| Formula | System | Functional | Remark | E_TS − E(gas-phase reactant) [eV] |
|---|---|---|---|---|
| reaction Cu(acac)2* → Cu(acac)* + acac* on Al-terminated θ-CuAl2(001) precovered with 5.5 C2H5 per nm² | 1.83 nm² cell, acac: acetylacetonate | rev-vdW-DF2 | this method missed its lab check on clean surfaces' barriers; the surface itself rearranges; the layer rearranges into a higher form than its reference, and a lower one may exist; getting through the layer probably has a higher barrier | -0.79 |